Calculated properties

r²SCAN+rVV10 run on Fe_3 on bare Si(100)-p(2×2) featuring buckled surface dimers, no passivation, most stable horizontal arrangement (remark: may include a change of the surface itself; an atom lies within the surface; the flat form isn't level) finished: d_min(Fe-Fe) in the cluster = 2.41 angstrom, shortest interatomic distance to Si in the surface = 2.24 angstrom, m_s of the cluster (Hirshfeld, net) = 6.7 Bohr magnetons, E_adh (vs. isolated cluster at its as-adsorbed geometry, positive if bound) = 9.00 eV